DFT results

We ran rev-vdW-DF2 on the band of the scissor of NH2 bonded to Si (2 modes per cell) at the reacting site before the step N-H* + SiMe3Cl → N-SiMe2Cl* + CH4 on β-Si3N4(0001) with 6.0 NH2 and 6.0 NH per nm² (1.5 nm² cell) (remark: not checked against measurements) and found that its IR intensity per cell with the field normal to the surface is 56 km/mol.
When the band of the bend of OH bonded to two Al (the 2nd highest in wavenumber of 4 such; 2 modes per cell) at the reacting site before the step O-H* + SiMe3Cl → O-SiMe3* + HCl on hydroxylated α-Al2O3(0001) slab bearing 15.3 bridging OH per square nanometer of surface (supercell cross-section 1.4 nm²) is calculated with r²SCAN+rVV10 (remark: not checked against measurements), the IR intensity per cell with the field normal to the surface is 17 km/mol.